At the RPBE ΔSCF on r²SCAN+rVV10 geometries level, a C atom (bonded to N and 2 C, and to Rh of the surface; one of 2 alike) of intact adsorbed benzotriazole on bare Rh(111) surface (areal coverage of 1.01 per square nanometer) (remark: its lab check passed, but had no case like this) shows a core-level C 1s binding energy (from the Fermi level, calibrated to one measured line) of 285.32 eV. At the rev-vdW-DF2 level, the surface reaction Si3H8(ads) → SiH3SiH2SiH2(ads) + H(ads) on C49-TiSi2(021) with Si termination (lattice parameters a < c < b) (remark: this method missed its lab check; an adsorbate has partly split; the barrier may be too low, as DFT didn't follow the whole path) shows an activation barrier from the adsorbed reactant of 0.21 eV. According to r²SCAN+rVV10, HCl adsorbed on bare CoSi2(111), ending in a Si-Co-Si trilayer (coverage 0.91 per nm², intact) has a net Bader charge on the adsorbate of -0.07 e and a work function change on adsorption of 0.40 eV. According to RPBE//r²SCAN+rVV10, the reaction Si3H8(g) + H* → SiH3* + Si2H6(g) (exchange with a surface group; the molecule's Si atom gives one of its own H atoms to the leaving group, and takes the surface's) at a surface Si atom on H-covered Si0.5Ge0.5(001) 2×1 surface, epitaxially strained by −2.0% to match Si (A = 2.36 nm² per surface cell) (remark: not checked against measurements; a higher saddle may lie on the way; one random arrangement of the alloy) has an activation barrier (from the adsorbed state) of 1.43 eV, a transition-state energy (relative to the separated reactants) of 1.88 eV, a reverse barrier (from the adsorbed products) of 1.72 eV and an overall barrier (largest rise from any state to a later one, desorption included) of 1.88 eV. According to r2SCAN, Ni diffusion along the Σ9 (221)[1-10] symmetric tilt grain boundary in fcc Cu (remark: this method missed its lab check) has a migration barrier of the pair of substitutional Ni and a vacancy on Cu sites (along [1-10]) of 0.47 eV, a migration barrier of the pair of substitutional Ni and a vacancy on Cu sites (along [11-4]) of 0.47 eV, a migration barrier of the Ni interstitial or interstitialcy (along [1-10]) of 0.42 eV and a migration barrier of the Ni interstitial or interstitialcy (along [11-4]) of 0.54 eV. According to r²SCAN+rVV10, a substrate-free Hf0.5Zr0.5O2 film 6 cation layers thick, cut parallel to the (110) plane of the tetragonal P42/nmc crystal (indexing basis (a, b, c) = (3.6, 3.6, 5.2) Å, interleaved Hf and Zr planes, ε∥ = -3% (biaxial), both faces bare) (remark: not checked against measurements) has an energy of the equally strained crystal that it was cut from relative to the bulk monoclinic (P21/c) phase without strain of 188.8 meV per cation. At the r²SCAN on HSE06 geometries level, substitutional carbon on the oxygen site (C_O) in rock salt MgO (charge 0, spin 1, about D3d symmetry, nucleus: O with 6 Mg at 2.08 to 2.11 Å, 3.03 Å from the atom with the most spin, mean of 6 alike) shows a quadrupole coupling eQVzz/h of ¹⁷O of 0.50 MHz and a net spin on the atom (in its Voronoi cell) of 0.009 electrons. According to harmonic transition-state theory on optB88-vdW//rev-vdW-DF2, the reaction CpH* → (Cp)* + H* on Si-terminated tetragonal MoSi2(112) (remark: the same calculation in rev-vdW-DF2 missed its lab check on barriers) has a log10 of the forward rate constant in s⁻¹ (200 °C) of 2.3, a log10 of the forward rate constant in s⁻¹ (300 °C) of 4.3, a log10 of the forward rate constant in s⁻¹ (400 °C) of 5.7 and a log10 of the reaction probability per collision from the gas (300 °C) of 0.0. According to HSE06 (relaxed in HSE06), oxygen interstitial (O_i) in a-In-Ga-Zn-O with In:Ga:Zn = 1:4:1 (at a site where it rests at charge 0 as a peroxide ion, with O bonded to Ga at 1.84 Å, Zn at 2.04 Å, and O bonded to In at 2.22 Å, Ga at 2.28 Å) (remark: a learned potential made the glass; not checked against measurements, and a related check on crystals missed; one site in one model; includes a lasting rearrangement of the glass; a lower form of another sort isn't counted) has an effective correlation energy U of -1.02 eV. At the HSE06 on r²SCAN geometries level, an H atom (of a hydroxyl; nearest O at 0.982 and 1.84 Å; its O has Ga at 1.92 Å (which has 4 O), In at 2.21 Å (6 O), Zn at 2.29 Å (5 O)) at interstitial H (charge +1; as a hydroxyl; nearest metals Zn at 2.2 Å, Ga at 2.3 Å, In at 2.4 Å, In at 2.6 Å and Zn at 2.7 Å) in amorphous form of InGaZnO4 (remark: such values missed their lab check, which had only other elements; a learned potential made the glass) shows a quadrupole coupling C_Q of ²H of 0.240 MHz and a field-gradient asymmetry η of 0.07. According to r²SCAN+rVV10, a 5-atom Ir cluster on the bare m-HfO2(-111) surface (lowest in energy among the heaped or upright isomers) has a shortest Ir-Ir distance within the cluster of 2.45 Å, a shortest distance to a surface O atom of 2.01 Å, a net Bader charge on the cluster of -0.06 e, a net Hirshfeld spin moment on the cluster of 2.7 μB and an adhesion energy against the free cluster frozen in this shape (positive if bound) of 8.13 eV. According to PBEsol + Boltzmann transport with a constant mean free path, hexagonal Ni2HfSb (P6_3/mmc, hexagonal) (structure optimized with r2SCAN) (remark: the same calculation in r2SCAN missed its lab check; so anisotropic that a polycrystal's value can lie far from the mean) has an apparent carrier density from the size of the mean Hall coefficient at 295 K of 1.94 ×10²² cm⁻³ and a Hall mobility at 295 K per nm of mean free path of 2.13 cm²/(V s). According to HSE06, an Al dangling bond (backed by three N) near the interface of Si3N4 on the polar faces of Al0.25Ga0.75N (0.7 Å into the Al0.25Ga0.75N from interface 1, the metal face, (0001), of Al0.25Ga0.75N against Si3N4, Fermi level at the VBM of Al0.25Ga0.75N, against H2 molecules) (remark: one site in one model; not checked against measurements) has a formation energy from the H-passivated site (charge +1) of -1.86 eV, a formation energy from the H-passivated site (charge 0) of 1.34 eV and a formation energy from the H-passivated site (charge -1) of 5.34 eV. According to PBE0-D3(BJ)//ωB97X-D3(BJ), gaseous TiHF⁻ (doublet, anion of: fluorohydridotitanium) (remark: a ground state's spin is unsure) has an electronic energy of the quartet relative to the doublet of 0.00 eV. At the r²SCAN with half a core hole level, an O atom (of a hydroxyl; neighbours Ga at 1.90 Å (which has 4 O), Ga at 2.15 Å (5 O); H at 0.970 Å; 0.97 Å from the defect) at interstitial H (charge +1; as a hydroxyl; nearest metals Ga at 2.4 Å, Ga at 2.6 Å, Ga at 2.6 Å, Ga at 3.1 Å and Ga at 3.4 Å) in amorphous form of Ga2O3 (convolved with a 1 eV broadening function, energies calibrated on the observed peak of ZnO) (remark: not checked against measurements; a learned potential made the glass; includes a lasting rearrangement of the glass) shows a peak cross-section of the O K-edge absorption (1st of 2 peaks) of 1.63 Mb and a peak cross-section of the O K-edge absorption (2nd of 2 peaks) of 1.36 Mb. At the r²SCAN+rVV10 on r²SCAN geometries level, a single interstitial In atom in a-Si2N2O (mean over the most stable site of each cell) (remark: not checked against measurements; a learned potential made the glass; the guest binds to a flaw of the glass in some cells; inside a band) shows a transition level above valence band (+3/+2) of -0.44 eV and a transition level above valence band (+2/+1) of -0.02 eV. According to PBEsol on r²SCAN+rVV10 geometries, an M-phase (P21/c) ZrO2 (110) film with 8 layers of metal ions and vacuum on both sides (1 H2O adsorbed on each surface per 39 Å² cell) (remark: not checked against measurements) has an energy relative to the bulk monoclinic (P21/c) phase and free H2O at 0 K of 197.0 meV per cation. At the r²SCAN+rVV10 level, the reaction MoCl5 → MoCl4* + Cl* at a full inhibitor layer of methanethiol (bound by MeSH → CH3S* + ½ H2; 6.2 per nm²) on bare TiN(100) slab (A = 1.78 nm² per cell) (remark: not checked against measurements; the top may be a constrained point on the way into the layer) shows a transition-state energy (relative to the separated reactants) of -1.27 eV and a shift of the transition-state energy by the inhibitor (inhibited less uninhibited surface, each at its best site) of 4.35 eV. According to LAK on r²SCAN geometries, an In atom (neighbours O at 2.09, 2.13, 2.14, 2.23 and 2.26 Å; nearest metal Zn at 3.26 Å; 2.48 Å from the defect) at an O vacancy (charge +1; the missing O was bonded to 1 In, 2 Ga and 1 Zn; nearest metals Ga at 1.7 Å, Zn at 1.9 Å, In at 2.5 Å, Ga at 2.7 Å and Ga at 3.0 Å) in a-InGaZnO (In:Ga:Zn = 1:3:6) (remark: a learned potential made the glass; it may ionize in a larger cell; this form is never the stable one in HSE06) has a net s spin on the atom (in its PAW sphere) of 0.013 electrons, a net p spin on the atom (in its PAW sphere) of -0.001 electrons and a net d spin on the atom (in its PAW sphere) of 0.002 electrons. According to r²SCAN+rVV10, the reaction Si-H + NH3 → Si-NH2 + H2 of one molecule with one Si-H bond in a-SiN:H with 20 at.% H (Si44N62H26 model) (at one 1.48 Å bond picked as typical, with the attacked Si bonded to H at 1.48, N at 1.71, N at 1.75 and N at 1.75 Å, and the leaving H to 1 Si, at the transition state) (remark: the glass is a bond-switching model; the highest of 2 saddles) has a distance from the attacked Si to the leaving H of 1.97 Å, a distance from the attacked Si to the molecule's N of 1.80 Å, a distance from the molecule's N to the transferred H of 1.04 Å and a distance from the leaving H to the transferred H of 2.07 Å. At the r²SCAN-D4//ωB97X-D3(BJ) level, the gas-phase dissociative ionization e⁻ + Ta(NtBu)(NEtMe) → Ta(NEtMe) + NtBu⁺ (rearranged) + 2 e⁻ (remark: not checked against measurements) shows a thermochemical threshold energy at 0 K of 11.69 eV. At the HSE06 on r²SCAN+rVV10 geometries level, lanthanum-doped ZrO2, monoclinic P21/c polymorph, 6.25% cation-site substitution, 1.56% of O sites vacant as compensation (polar-phase (111) in-plane lattice, ε∥ = 0%, this phase in its lowest-energy epitaxial orientation, single quasirandom Zr30La2O63 supercell) (remark: not checked against measurements; the monoclinic phase is strongly distorted) shows a theoretical band gap (counting any defect levels) of 4.89 eV. According to transition-state theory on rev-vdW-DF2//r²SCAN+rVV10 (no better than guessing on published processes), the initial uptake of HfI4 after the inhibitor acetic acid (100 Pa; a full layer wherever it stays) on clean Cu(111) surface versus an a-SiO2 surface with 4.1 OH groups per nm² (gas-phase precursor at a pressure of 10 Pa) (remark: this method missed its lab check on sticking probabilities; first steps on ideal surfaces, not a film's selectivity; one patch of a glass that a learned potential made; the limits are for a further step that takes 1 s or no time; the reference surface relaxed to a lower form; the slab has a lower form; this approach missed its lab check on selectivity; uptake on Cu(111) is rough; uptake on SiO2 may be too high) has a lower limit of log10 of the uptake rate on Cu(111) over that on SiO2 (150 °C) of -11.1 and a upper limit of log10 of the uptake rate on Cu(111) over that on SiO2 (150 °C) of -4.5. At the r²SCAN-D4//ωB97X-D3(BJ) level, the gas-phase dissociation Ge(O)Me → GeMe + O (remark: not checked against measurements) shows a bond dissociation energy at 0 K of 4.88 eV.